First-principles data

With rev-vdW-DF2, we obtain for an ordered monolayer of the carboxylic acid C7H6O2 (R-COOH → RCOO* + H*, R = phenyl, H* on a surface anion) on bare monoclinic HfO2(001) (3.79 molecules per nm², 2 per cell) (remark: not checked against measurements; includes a rearrangement of the surface) a ΔE<sub>rxn</sub> per molecule (vs uncoated surface + gas, negative if favourable) of -2.69 eV and a monolayer formation energy per unit area from the uncoated surface and the gas (negative if favourable) of -10.2 eV/nm².
With optB88-vdW on rev-vdW-DF2 geometries, we obtain for an ordered monolayer of the alkyne C6H10 (R-C≡CH → RCC* + ½ H2, R = butyl) on bare (0001)-oriented ruthenium surface (5.29 × 10¹⁴ molecules/cm², 1 per cell) (remark: not checked against measurements) a ΔE<sub>rxn</sub> per molecule (vs uncoated surface + gas, negative if favourable) of -2.63 eV.
Calculations on an ordered monolayer of the thiol C18H38S (R-SH → RS* + ½ H2, R = octadecyl) on bare (111)-oriented copper surface (5.21 × 10¹⁴ molecules/cm², 2 per cell) with r²SCAN+rVV10 on rev-vdW-DF2 geometries (remark: not checked against measurements; without the metal adatoms that real thiolates bind) yield a ΔE<sub>rxn</sub> per molecule (vs uncoated surface + gas, negative if favourable) of -2.86 eV.
With rev-vdW-DF2, we obtain for an ordered monolayer of the carboxylic acid C13H10O2 (R-COOH → RCOO* + H*, R = biphenyl-4-yl, H* on a surface anion) on bare α-Al<sub>2</sub>O<sub>3</sub>(0001) slab (2.56 × 10¹⁴ molecules/cm², 1 per cell) (remark: not checked against measurements) a ΔE<sub>rxn</sub> per molecule (vs uncoated surface + gas, negative if favourable) of -2.76 eV and a monolayer formation energy per unit area from the uncoated surface and the gas (negative if favourable) of -7.1 eV/nm².
Calculations on an ordered monolayer of the sulfonic acid C4H10O3S (R-SO3H → RSO3* + ½ H2, R = butyl) on bare (110)-oriented tungsten surface (3.54 × 10¹⁴ molecules/cm², 1 per cell) with optB88-vdW on rev-vdW-DF2 geometries (remark: not checked against measurements) yield a ΔE<sub>rxn</sub> per molecule (vs uncoated surface + gas, negative if favourable) of -2.85 eV.
With optB88-vdW on rev-vdW-DF2 geometries, we obtain for an ordered monolayer of the alcohol C12H26O (R-OH → RO* + ½ H2, R = dodecyl) on bare (110)-oriented molybdenum surface (3.58 × 10¹⁴ molecules/cm², 1 per cell) (remark: not checked against measurements) a ΔE<sub>rxn</sub> per molecule (vs uncoated surface + gas, negative if favourable) of -3.10 eV.
Calculations on an ordered monolayer of the silanetriol C11H27NO3Si (O-H* + R-Si(OH)3 → O-Si(OH)2R* + H2O, R = 11-aminoundecyl) on α-cristobalite SiO2(101) with 4.9 single silanols per nm² (4.9 molecules per nm², 2 per cell) with r²SCAN+rVV10 on rev-vdW-DF2 geometries (remark: not checked against measurements; the silanes aren't cross-linked) yield a ΔE<sub>rxn</sub> per molecule (vs uncoated surface + gas, negative if favourable) of -1.62 eV.
With r²SCAN+rVV10 on rev-vdW-DF2 geometries, we obtain for an ordered monolayer of the alkyne C6H10 (R-C≡CH → RCC* + ½ H2, R = butyl) on bare (0001)-oriented cobalt surface (3.81 × 10¹⁴ molecules/cm², 1 per cell) (remark: not checked against measurements) a ΔE<sub>rxn</sub> per molecule (vs uncoated surface + gas, negative if favourable) of -2.25 eV and a work function Φ of the uncoated substrate of 5.12 eV.
With r²SCAN+rVV10 on rev-vdW-DF2 geometries, we obtain for an ordered monolayer of the phosphonic acid C11H25O4P (R-PO(OH)2 → RPO3H* + H*, R = 11-hydroxyundecyl, H* on a surface anion) on bare m-WO<sub>3</sub>(001) surface (3.69 × 10¹⁴ molecules/cm², 2 per cell) (remark: not checked against measurements; protons moved, so the layer isn't quite the equation's product) a ΔE<sub>rxn</sub> per molecule (vs uncoated surface + gas, negative if favourable) of -2.95 eV.
With rev-vdW-DF2, we obtain for an ordered monolayer of the amine C18H39N (R-NH2 → RNH2*, R = octadecyl) on uncoated Cu<sub>2</sub>O(111) substrate (3.23 × 10¹⁴ molecules/cm², 1 per cell) (remark: not checked against measurements; a non-stoichiometric surface may be more stable; includes a rearrangement of the surface) a ΔE<sub>rxn</sub> per molecule (vs uncoated surface + gas, negative if favourable) of -3.01 eV and a monolayer formation energy per unit area from the uncoated surface and the gas (negative if favourable) of -9.7 eV/nm².
With BEEF-vdW on rev-vdW-DF2 geometries, we obtain for an ordered monolayer of the thiol C6H6S (R-SH → RS* + H*, R = phenyl, H* on a surface anion) on bare m-ZrO<sub>2</sub>(-111) surface (4.51 × 10¹⁴ molecules/cm², 2 per cell) (remark: not checked against measurements; protons moved, so the layer isn't quite the equation's product) a ΔE<sub>rxn</sub> per molecule (vs uncoated surface + gas, negative if favourable) of -0.78 eV.
With rev-vdW-DF2, we obtain for an ordered monolayer of the amine C10H6F17N (R-NH2 → RNH2*, R = 1H,1H,2H,2H-perfluorodecyl) on TiO<sub>2</sub>(101) (anatase, clean surface) (2.58 × 10¹⁴ molecules/cm², 1 per cell) (remark: not checked against measurements) a ΔE<sub>rxn</sub> per molecule (vs uncoated surface + gas, negative if favourable) of -1.94 eV and a monolayer formation energy per unit area from the uncoated surface and the gas (negative if favourable) of -5.0 eV/nm².